Simulation summary

ZnTlAlSe3Te [#1]; GW (G0W0@r2SCAN); calculated E_g (direct) 1.465 eV
TiSi2C3 [#25]; DFT-HSE06; calculated E_g (direct) 2.306 eV